Calculated properties

[PBEsol on HSE06 geometries] (110)Si/SiO2 structure, Si dangling bond (backed by three Si, a centre of the Pb family) (charge +1; 1.3 Å into the Si from the interface; nearest its centre are Si at 0.0 Å, Si at 2.3 Å and Si at 2.3 Å) in a stack (remark: atoms' shifts narrowly missed their lab check; one small model of the interface): initial-state Si 2p binding-energy shift caused by the defect (one atom 3.5 Å from the defect's centre) = 0.44 eV, initial-state Si 2p binding-energy shift caused by the defect (one atom 3.6 Å from the defect's centre) = 0.42 eV, initial-state Si 2p binding-energy shift caused by the defect (one atom 3.8 Å from the defect's centre) = 0.41 eV, initial-state Si 2p binding-energy shift caused by the defect (mean over 2 atoms 3.9 Å from the defect's centre, the lower in value of 2 sorts there) = 0.33 eV, initial-state Si 2p binding-energy shift caused by the defect (one atom 3.9 Å from the defect's centre, the higher in value of 2 sorts there) = 0.42 eV, initial-state Si 2p binding-energy shift caused by the defect (mean over 2 atoms 4.1 Å from the defect's centre) = 0.30 eV